With DFT-r2SCAN, we obtain for Ca6TaO8 (Fm-3m) a minimum Ta–O interatomic distance of 2.05 Å and a minimum Ca–O interatomic distance of 2.37 Å. Calculations on KCr4O8 (I4/m) with DFT-r2SCAN yield a minimum Cr–O interatomic distance of 1.87 Å and a minimum K–O interatomic distance of 2.88 Å. Calculations on ZrHSCl (R3m) with r²SCAN+rVV10 yield a minimum Zr–H interatomic distance of 2.02 Å, a minimum Zr–S interatomic distance of 2.57 Å and a minimum H–Cl interatomic distance of 2.63 Å. Calculations on perovskite ZnGeO3 (Pnma) with DFT-r2SCAN yield a minimum Ge–O interatomic distance of 1.87 Å and a minimum Zn–O interatomic distance of 2.01 Å. Calculations on Pb2Mn3O8 (C2/m) with r²SCAN+U+rVV10 yield a minimum Mn–O interatomic distance of 1.88 Å and a minimum Pb–O interatomic distance of 2.25 Å. Calculations on Ba3Bi2O7 (I4/mmm) with DFT-r2SCAN yield a minimum Bi–O interatomic distance of 2.19 Å and a minimum Ba–O interatomic distance of 2.54 Å. Calculations on Cu6Fe2SnS8 (P-4m2) with DFT-r2SCAN yield a minimum Cu–S interatomic distance of 2.26 Å, a minimum Fe–S interatomic distance of 2.27 Å and a minimum Sn–S interatomic distance of 2.43 Å. With DFT-r2SCAN, we obtain for Ca3WO6 (P21/c) a minimum W–O interatomic distance of 1.92 Å and a minimum Ca–O interatomic distance of 2.27 Å.